Computed values

We ran PBEsol on YAgPo2 [Imma] and found that its density of electronic states g(E) within roughly 0.4 eV on either side of the Fermi level is 0.249 states/eV per atom and its E − E(R-3m ordering) is 25.53 meV per atom. When Ga2Co4MnV [R3m] (R3m site ordering, fraction of unlike pairs = 75%) is calculated with PBEsol, the density of electronic states g(E) within roughly 0.4 eV on either side of the Fermi level is 0.629 states/eV per atom, the spin polarization around the Fermi energy is 47.31 %, the maximum site-projected spin moment is 2.899 μ_B and the ΔE relative to the R-3m ordered structure (100% unlike pairs) is 28.55 meV per atom. We ran PBEsol on ZnCr [Pm-3m] and found that its density of electronic states g(E) within roughly 0.4 eV on either side of the Fermi level is 0.798 states/eV per atom and its maximum site-projected spin moment is 2.943 μ_B. We ran HSE06 on Mg2Pt9Pd [P4/mmm] and found that its density of electronic states g(E) within roughly 0.4 eV on either side of the Fermi level is 0.634 states/eV per atom, its GH is 77.88 GPa, its Hill Young's modulus EH is 209.2 GPa, its elastic stiffness constant C11 is 292.2 GPa, its elastic stiffness constant C12 is 186.4 GPa and its elastic stiffness constant C13 is 184.9 GPa. When Sn2CuO3 [P4mm] (cell parameters taken from CdSn2O3) is calculated with rev-vdW-DF2, the density of electronic states g(E) within roughly 0.4 eV on either side of the Fermi level is 0.378 states/eV per atom. When VZrN2 [P3m1] ((0001) plane strained biaxially by -1%) is calculated with PBEsol, the density of electronic states g(E) within roughly 0.4 eV on either side of the Fermi level is 0.605 states/eV per atom, the energy relative to the unstrained structure is 3.378 meV per atom and the half-trace of the in-plane stress tensor (compression negative) is -4.874 GPa. We ran rev-vdW-DF2 on HfZr2NbSe8 [P2/m] and found that its density of electronic states g(E) within roughly 0.4 eV on either side of the Fermi level is 0.337 states/eV per atom. When HgZn2Co3Zr3 [Amm2] ((001) plane strained biaxially by -3%) is calculated with r²SCAN, the density of electronic states g(E) within roughly 0.4 eV on either side of the Fermi level is 0.674 states/eV per atom, the spin polarization around the Fermi energy is -11.32 % and the maximum site-projected spin moment is 1.536 μ_B. We ran optPBE-vdW on Hf3Sc2YC5N [P1] and found that its density of electronic states g(E) within roughly 0.4 eV on either side of the Fermi level is 0.394 states/eV per atom. We ran r²SCAN on Al3Ru4Ti [Cmmm] (remark: doubtful: the average over energy may be far from the value at the Fermi level itself, and can even change the other way) and found that its density of electronic states g(E) within roughly 0.4 eV on either side of the Fermi level is 0.708 states/eV per atom. When CoPd2 [C2/m] (spins alternating (010) planes) is calculated with PBEsol+SOC, the density of electronic states g(E) within roughly 0.4 eV on either side of the Fermi level is 1.473 states/eV per atom, the maximum site-projected spin moment is 2.017 μ_B and the largest magnitude of the atomic orbital moment μL is 0.101 μ_B. When Mg4La3Sr [I4/mmm] is calculated with vdW-DF-cx, the density of electronic states g(E) within roughly 0.4 eV on either side of the Fermi level is 1.022 states/eV per atom. We ran LDA on Y2Al3GaN6 [P4mm] (at 5 GPa) and found that its density of electronic states g(E) within roughly 0.4 eV on either side of the Fermi level is 0.060 states/eV per atom. We ran r2SCAN+D4 on Ga2InSb3As6 [P3m1] and found that its density of electronic states g(E) within roughly 0.4 eV on either side of the Fermi level is 0.301 states/eV per atom. When MnCsC3N3 [Fm-3m] ([111] axis strained uniaxially by -2.25%) is calculated with WC, the density of electronic states g(E) within roughly 0.4 eV on either side of the Fermi level is 0.230 states/eV per atom, the spin polarization around the Fermi energy is -90.68 % and the maximum site-projected spin moment is 1.415 μ_B. We ran rev-vdW-DF2 on PbSnPd6Zn4 [C2/m] and found that its density of electronic states g(E) within roughly 0.4 eV on either side of the Fermi level is 0.398 states/eV per atom.